Computed values

amorphous indium gallium oxide with an atomic In:Ga ratio of 1:1, O atom (neighbours Ga at 1.92 Å (which has 6 O), In at 2.03 Å (4 O), In at 2.20 Å (6 O); 3.03 Å from the defect) at an O vacancy (charge 0; the missing O was bonded to 1 In and 2 Ga; nearest metals In at 1.3 Å, Ga at 1.6 Å, In at 3.5 Å, Ga at 3.5 Å and Ga at 3.5 Å) / r2SCAN ΔSCF (remark: not checked against measurements; a learned potential made the glass; includes a lasting rearrangement of the glass) / O 1s binding energy relative to the average for oxygen in the defect-free film -0.44 eV